DFT results

When a Ga atom (neighbours O at 1.85, 1.87 and 1.88 Å; nearest metal In at 3.25 Å; 1.88 Å from the defect) with the most spin in its sphere at an O vacancy (charge +1; the missing O was bonded to 2 In and 1 Ga; nearest metals Ga at 1.9 Å, In at 2.2 Å, In at 2.6 Å, In at 3.5 Å and In at 3.7 Å) in a-InGaZnO (In:Ga:Zn = 3:1:1) is calculated with HSE06 on r2SCAN geometries (remark: not checked against measurements; a learned potential made the glass; it may ionize in a larger cell; this method's Ga and In couplings were 30 to 70% too small in two measured radicals; the isotropic part lacks core polarization; this form is never the stable one in HSE06), the isotropic ⁶⁹Ga hyperfine coupling is 2451 MHz, the principal ⁶⁹Ga hyperfine value (smallest in size) is 2398 MHz, the principal ⁶⁹Ga hyperfine value (middle in size) is 2399 MHz and the principal ⁶⁹Ga hyperfine value (largest in size) is 2555 MHz.
We ran HSE06-D3(BJ)//r2SCAN+rVV10 on the etch step COF2(g) → COF (on 1 Ga and 1 O) + F (on 2 Zn) (COF2 breaking its C-F bond) on clean a-InGaZnO4 surface (computational cell spanning 1.16 nm² in the surface plane) (remark: one patch of a glass that a learned potential made) and found that its calculated gap of the thin slab with its surface states (before the step) is 2.99 eV, its highest occupied level of the slab (before the step, relative to vacuum) is -8.03 eV, its lowest unoccupied level of the slab (before the step, relative to vacuum) is -5.04 eV and its calculated gap of the thin slab with its surface states (with the products adsorbed) is 2.74 eV.